Simulation summary

Within vdW-DF-cx, wurtzite aluminum nitride (10-10) (P6₃mc) (16.2 Å thin film) (remark: doubtful: it includes the strain energy of another functional's geometry) is found to have a surface energy of 2.74 J/m².
Within DFT-PBE, the (010) surface of CsRb (P21/m) (21.0 Å film) (remark: doubtful: the k-mesh, or the interpolation on it, may be too coarse) is found to have a density of states within about 0.2 eV of the Fermi level of 1.001 states/eV per atom.
SrCo₂As₂ (I4/mmm) was studied in DFT-PBE, where its formation energy equals -0.60 eV per atom.
Within PET-OMat-S (machine-learned potential), HfZrTiSe6 (Cm) (remark: doubtful: it includes the strain energy of another functional's geometry) is found to have a formation energy of -1.23 eV per atom.
NaLaZn₄P₄ (P2/m) was studied in DFT (LDA) (remark: doubtful: it includes the strain energy of another functional's geometry), where its formation energy equals -0.59 eV per atom.
The point defect P_{Te} (next to 3 Sb) in GST124 (R3m) (site fraction 1/16) was studied in DFT (r2SCAN), where its substitution energy equals 0.72 eV.
The point defect V_{Nb}⁰ in rock-salt niobium monocarbide (Nb-rich limit, 32-atom supercell) was studied in SCAN (remark: doubtful: it includes the strain energy of another functional's geometry), where its formation energy equals 4.41 eV.
In₂GaAsSb₂ (010) (Imm2) (6.6 Å thin film) was studied in DFT (LDA) (remark: doubtful: it includes the strain energy of another functional's geometry), where its surface energy equals 0.62 J/m².
A free-standing 2D crystal of MoSeTe (R3m) (1 layer thick) was studied in PBE+D3(BJ) (remark: doubtful), where its electron affinity equals 4.10 eV.
The (11-20) surface of alpha-AgGaO2 (R-3m) (4.5 Å film) was studied in PET-MAD-S 1.6 (machine-learned potential), where its surface energy equals 1.17 J/m².
ordered Cd₀.₂Mg₀.₆Zn₀.₂Te (Pm) was studied in hybrid DFT (HSE06) (remark: doubtful: it includes the strain energy of another functional's geometry), where its energy of mixing from CdZn4Te5 and CdMg4Te5 in the Cm structure equals 6.672 meV/atom.
The point defect P_{Te} (site 1 of 2) in Cd₃SSeTe (P3m1) (16.7% P doping) was studied in DFT-PBEsol (remark: doubtful), where its net spin moment of the cell equals 0.260 μB and its largest spin moment on one atom equals 0.035 μB.